O vacancy near the interface between amorphous HfO2 and monolayer WS2, HfO2 on top, 2.1 Å into the amorphous HfO2 from interface 1, total charge +1, reaction: H in the O vacancy → the vacancy + H on a nearby anion by HISS + transition-state theory with a kT/h prefactor (remark: one path at one site in one model; not checked against measurements) -> base-10 logarithm of the zero-point-corrected forward rate in s⁻¹ at 125 °C -21.1, base-10 logarithm of the zero-point-corrected forward rate in s⁻¹ at 400 °C -7.0
polar orthorhombic (Pca21) Hf0.5Zr0.5O2 with Ge on 9.38% of the cation sites, zero stress, one Zr15Hf14Ge3O64 special quasirandom structure (SQS) by HSE06 on r2SCAN+rVV10 geometries (remark: not checked against measurements) -> calculated energy band gap (counting any defect levels) 5.6 eV
ScNi2Ga in #225, cell and coordinates from the r²SCAN meta-GGA by DFT-r2SCAN -> product of bulk resistivity and electron mean free path, ρ₀λ, for constant mean free path 8.72 ×10⁻¹⁶ Ω m²
bare RuAl (110) substrate, F atom (in F4W; bonded to W, and to Ru of the surface) of reacted WF6 (split into F4W (on Al and Ru) and 2 × F (on Al and Ru)), θ = 1.00 nm⁻² by r2SCAN ΔSCF on r2SCAN+rVV10 geometries (remark: its lab check passed, but had no case like this; other products may be lower) -> F 1s binding energy (referenced to the Fermi level, calibrated to one measured line) 684.77 eV